Computed values

[hybrid DFT (HSE06)] GaAlS3 [Cc], (010) surface, ending in GaS (out of GaAlS3) over AlS2 (out of GaAlS3) and GaAlS3, from the bulk band edges: ionization potential = 6.58 eV
[DFT (r2SCAN)] La₆Ni₆P₁₇ (211) [I-43m], top layer 2 P, then P and, on the other side, top layer La, then 2 La: mean surface energy = 1.21 J/m², mean tensile surface stress averaged over directions = 0.7 N/m
[DFT (r2SCAN)] BiMoO4 [Cmcm], (102) surface, ending in O (out of BiMoO4) over BiMoO3 (out of BiMoO4) and BiMoO4: tensile surface stress averaged over directions = -1.1 N/m
[DFT (r2SCAN)] EuTl₃ (111) [Pm-3m], top layer EuTl₃, then EuTl₃: moment within spheres of topmost atoms (Eu) = 6.98 μB
[hybrid DFT (HSE06)] α-quartz GeO₂ [P3₁21], Sᵢ diffusion, charge state +2: migration barrier (in all three dimensions) = 1.23 eV
[DFT (r2SCAN)] Yb4Mg3H14 [P-62m], (20-21) surface, ending in H (out of 5 H) over H: work function = 2.70 eV
[DFT (r2SCAN)] CsRb2SiF7 [P4/mbm], (100) surface, ending in Rb over F: outer atoms move out from slab middle (Rb) = -0.21 Å
[r2SCAN+rVV10] TeSe2 [C2/m], (111) surface, ending in TeSe2 over TeSe2: outer atoms move out from slab middle (Te) = 0.00 Å
[r2SCAN+U] NiₓFe₁₋ₓMoO₄ (x = 0.25) [P2/c], random alloy: mixing energy = 0.1 meV/atom, interaction parameter = 0.003 eV per shared site, net spin moment = 0.00 μB/atom, density = 5.45 g/cm³, volume above Vegard's law = -0.3 %
[DFT (r2SCAN)] Sr₂Bi₂Ti₂OF₂ (101) [I4/mmm], top layer TiO, then Bi: work function = 3.36 eV
[DFT (r2SCAN)] Pd₂ZrGa (100) [Fm-3m], top layer half a layer of Pd, then ZrGa: work function = 4.22 eV
[r2SCAN with HSE06 band edges] Ba3MgNb2O9 [P-3m1], Al on Mg's site (remark: further charges may be stable): unpaired electrons (charge +1) = 0.00, unpaired electrons (charge 0) = 1
[r2SCAN with HSE06 band edges] Ba(N3)2 [P21/m], O on N's site, site 2e at 0.78 0.25 0.58 (remark: further charges may be stable): unpaired electrons (charge +1) = 0.00, unpaired electrons (charge 0) = 1, unpaired electrons (charge -1) = 0.00
[DFT (r2SCAN)] Ti5TaC6 [C2/m]: nearest neighbours (Ti–C) = 2.16 Å, nearest neighbours (Ta–C) = 2.18 Å
[DFT (r2SCAN)] TiAsTe [Immm], neutral V_Ti center, Ti-rich chemical potentials: defect formation energy = 4.31 eV
[DFT (r2SCAN)] Mg₆Cu₁₆Si₇ [Fm-3m], neutral V_Cu center, Wyckoff site 32f, x = 0.33, y = 0.33, z = 0.33, Cu-rich chemical potential: defect formation energy = 0.63 eV
[DFT (r2SCAN)] ZnGa₂GeN₄ (101) [I-42m], top layer half a layer of Zn, then N: mean surface energy = 2.48 J/m², filled surface states above valence top = 0.94 eV, empty surface states below conduction bottom = 0.24 eV, mean tensile surface stress averaged over directions = -0.8 N/m
[DD-RSH-CAM] Dy2O3 [Ia-3], B on O's site (remark: further charges may be stable): zero phonon line (hole capture at charge +2) = 4.67 eV, relaxation energy (hole capture at charge +2) = 0.94 eV, mean phonon energy (hole capture at charge +2) = 57 meV, lower bound on the Huang Rhys factor (hole capture at charge +2) = 16.5, classical barrier to nonradiative capture (hole capture at charge +2) = 3.68 eV, emission peak if radiative (hole capture at charge +2) = 3.73 eV
[hybrid DFT (HSE06)] CaTi2O4-type MgAl₂O₄ (001), top layer O, then Al, from the bulk band edges: electron affinity = 1.13 eV
[DFT (r2SCAN)] CuIn₃P₂S₂ (001) [P-4m2], top layer half a layer of Cu, then S, from the bulk band edges: ionization potential = 5.16 eV
[r2SCAN+rVV10 with HSE06 band edges] Sb₂S₃ [C2/m], Sn_Sb center, Wyckoff position 4i (0.13, 0, 0.49), at the chemical potential limit that most favours the defect: formation energy with Fermi level at valence band top (charge +1) = 0.21 eV, formation energy with Fermi level at valence band top (charge 0) = 1.00 eV, formation energy with Fermi level at valence band top (charge -1) = 1.54 eV
[r2SCAN with HSE06 band edges] Li3BO3 [P21/c], Mg on Li's site, site 4e at 0.41 0.57 0.87, in the growth that favours it most (remark: further charges may be stable): formation energy with Fermi level in mid gap = 0.32 eV
[DFT (r2SCAN)] Bi₂WO₆ (010) [C2/m], top layer Bi₂WO₆, then Bi₂WO₆: outer atoms move out from slab middle (W) = -0.15 Å
[r2SCAN with HSE06 band edges] Zr(PO₄)F [C2/c], N_O center, 8f position, fractional coordinates 0.16, 0.01, 0.41, synthesis conditions most favouring the defect: formation energy with Fermi level in mid gap = 2.38 eV
[DFT (r2SCAN)] MgZn2-type ErOs₂ (0001), top layer Os, then Er: work function = 3.18 eV
[hybrid DFT (HSE06)] GaN, C_Ga-B_Ga associate: binding energy (positive if they attract) (B_Ga(0) + C_Ga(+2) → B_Ga–C_Ga(+2)) = 1.04 eV, binding energy (positive if they attract) (B_Ga(0) + C_Ga(+1) → B_Ga–C_Ga(+1)) = 0.61 eV
[DD-RSH-CAM] Ga2AlN3 [Imm2], Mg on Al's site (remark: further charges may be stable): transition level above valence band (0/-1) = 1.01 eV, transition level below conduction band (0/-1) = 3.31 eV
[r2SCAN with HSE06 band edges] Mg2InSbN4 [Pmn21], Mg on In's site, in equilibrium with the phases into which the crystal would decompose: formation energy with Fermi level at valence band top (charge +2) = 1.35 eV, formation energy with Fermi level at valence band top (charge 0) = 1.52 eV, formation energy with Fermi level at valence band top (charge -1) = 2.08 eV
[DFT (r2SCAN)] SrRhF₆ (01-1) [P-1], top layer F, then F and F: moment within spheres of topmost atoms (Rh) = 0.57 μB
[DFT (r2SCAN)] (SrₓCa₁₋ₓ)₂CuO₃ (x = 0.75) [Immm], random alloy: mean sizes of spin moments in atomic spheres (Cu) = 0.46 μB
[DD-RSH-CAM] K₃Cd₂SbO₆ [C2/m], Mn_Sb center: transition level above valence band (+2/+1) = 0.54 eV, transition level below conduction band (+2/+1) = 4.36 eV, transition level above valence band (+1/0) = 1.59 eV, transition level below conduction band (+1/0) = 3.31 eV, transition level above valence band (0/-1) = 2.03 eV, transition level below conduction band (0/-1) = 2.87 eV
[r2SCAN with HSE06 band edges] RbIO₄ [I4₁/a], F_O center, in equilibrium with the host's decomposition products: formation energy with Fermi level in mid gap = 0.73 eV